Calculated properties

With r2SCAN meta-GGA, we obtain for ZrV2Al5 in I4/mmm a B_0 of 103 GPa.
Calculations on Re4YB4 in #137 with r2SCAN meta-GGA yield an interband imaginary permittivity ε″ at 0.5 eV of 111, an interband imaginary permittivity ε″ at 0.75 eV of 77, an interband imaginary permittivity ε″ at 1 eV of 46, an interband imaginary permittivity ε″ at 1.25 eV of 26, an interband imaginary permittivity ε″ at 1.5 eV of 23 and an interband imaginary permittivity ε″ at 2 eV of 23.
Calculations on AuRh2Mg3Y3 in #189 with r2SCAN meta-GGA yield a free-carrier plasma energy without interband screening of 3.34 eV, a lowest principal unscreened plasma frequency of 2.75 eV, an energy of the lowest plasmon mode of 11.69 eV, a plasmonic FOM (−Re ε/Im ε) at 633 nm of 0.08, an opaque-surface solar absorptance α_sol of 36 % and a luminous transmittance of a 10 nm thick film of 23 %.
With r2SCAN meta-GGA, we obtain for NiSbAs in #31 an As 4s PDOS per atom integrated over occupied states of 1.8, a barycentre of the filled part of the As 4s band referenced to the Fermi energy of -11.14 eV, an As 4p PDOS per atom integrated over occupied states of 3.5 and a barycentre of the filled part of the As 4p band referenced to the Fermi energy of -3.53 eV.
Calculations on GaAlBi2 in I-42d with r2SCAN+rVV10 yield a density of states at the Fermi energy of 0.003 per eV per atom.
With r2SCAN meta-GGA, we obtain for AgCu7 in #12 an elastic stiffness constant C46 of -25.3 GPa.
With r2SCAN meta-GGA, we obtain for ZrScGe in #139 a CIELAB lightness of 76, a CIELAB a* (+ red, − green) of -1, a CIELAB yellow-blue coordinate b* of 2 and a chroma (C*_ab) of 2.
Calculations on C7H17NO7S in #2 with r2SCAN+rVV10 yield a shortest H–O bond length of 0.98 angstrom, a shortest H–N bond length of 1.04 angstrom, a shortest C–H bond length of 1.09 angstrom, a shortest O–S bond length of 1.45 angstrom and a shortest C–N bond length of 1.49 angstrom.
Calculations on Np2LaNa3Te6 in #12 with r2SCAN+rVV10 shifted to the HSE06 gap yield a long-wavelength refractive index of 2.61, an electronic dielectric constant of 6.79, a n at 589 nm of 3.13, an optical birefringence (λ → ∞) of 0.286, a refractive-index anisotropy at 589 nm of 0.783 and a direct absorption onset at α = 1 μm⁻¹ of 1.92 eV.
With r2SCAN meta-GGA, we obtain for Pt9Mn2Mg in #123 a net spin moment of 0.0 μB per atom.
With r2SCAN shifted to the HSE06 gap + spin-orbit coupling, we obtain for Bi2GeS4 in #166 a computed absorption threshold measured from the band-gap energy of 0.14 eV, a direct absorption onset at α = 10 μm⁻¹ of 1.47 eV, a direct-transition absorption coefficient α(589 nm) of 37 per μm and a η_max of an ideal 0.5 μm thick solar cell (direct transitions only) of 22.5 %.
With r2SCAN+U+rVV10 shifted to the HSE06 gap, we obtain for FeRaBr4 in #98 an ordinary refractive index at 589 nm of 1.76 and a refractive index along the c axis at 589 nm of 1.81.
With r2SCAN shifted to the HSE06 gap, we obtain for ThFr2O3 in #12 a refractive index (589 nm, nearly ⊥ ab plane) of 1.96, an index of refraction at 5° to the a-axis for a wavelength of 589 nm of 2.00 and a refractive index at 589 nm for light polarized along b of 2.00.
Calculations on PuYTe2 in #166 with r2SCAN+rVV10 yield a magnetization of 0.57 T and a spin polarization at E_F of 37 %.
With r2SCAN meta-GGA, we obtain for PtRhMn2 in #139 a Mn 3d PDOS per atom integrated over occupied states of 5.5, a barycentre of the filled part of the Mn 3d band referenced to the Fermi energy of -3.03 eV, a Rh 4d PDOS per atom integrated over occupied states of 8.5, a barycentre of the filled part of the Rh 4d band referenced to the Fermi energy of -2.33 eV, a Pt 5d PDOS per atom integrated over occupied states of 9.1 and a barycentre of the filled part of the Pt 5d band referenced to the Fermi energy of -3.56 eV.
Calculations on PbBiO5N in #8 with r2SCAN+rVV10 shifted to the HSE06 gap yield a long-wavelength refractive index of 2.11, an electronic dielectric constant of 4.46, a n at 589 nm of 2.19, an optical birefringence (λ → ∞) of 0.018, a refractive-index anisotropy at 589 nm of 0.033 and an Abbe's number of 20.
Calculations on TlFrF3 in #225 with r2SCAN meta-GGA yield a computed electronic band gap of 2.7 eV.
With r2SCAN+rVV10, we obtain for Tl4As in #125 an average Bader charge of Tl of 0.17 e and an average Bader charge of As of -0.69 e.
Calculations on Cu2ZnMnS4 in I-42m with r2SCAN + spin-orbit coupling yield a magnetic anisotropy energy density of 0.10 MJ/m³, a magnetocrystalline energy of 0.093 meV per magnetic atom, a μ₀H_a of 1.1 T, a magnetic hardness parameter of 1.51, an upper limit of the energy product of 11 kJ/m³ and a spin magnetization of 0.24 T.
Calculations on LiTlTeSe3 in Cmcm with r2SCAN+rVV10 yield a worst-axis ρ_0λ of 185 ×10⁻¹⁶ Ω m².
With r2SCAN+rVV10, we obtain for C15H10KNO5 in #4 a dE_g/dP of -28.5 meV/GPa, a computed band gap volume deformation potential of 0.64 eV, a computed logarithmic volume derivative of the minimum direct bandgap of 0.51 eV and a bulk modulus of 22.5 GPa.
With r2SCAN meta-GGA, we obtain for AmSr2O4 in #55 a V/N of 16 Å³/atom.
With r2SCAN meta-GGA, we obtain for TmNiGa2 in Cmcm an intraband plasma frequency of 4.12 eV, an RMS Fermi velocity of 5.45 ×10⁵ m/s, a bulk resistivity × electron mean free path of 16.7 ×10⁻¹⁶ Ω m², a plasma frequency along the direction where it is lowest of 3.37 eV, a maximum Drude plasma frequency of 4.93 eV and a ρ × λ (best axis) of 11.8 ×10⁻¹⁶ Ω m².
Calculations on U2SbO2 in #139 with r2SCAN meta-GGA yield an interband imaginary permittivity ε″ at 3 eV of 8.2 and an interband imaginary permittivity ε″ at 5 eV of 7.0.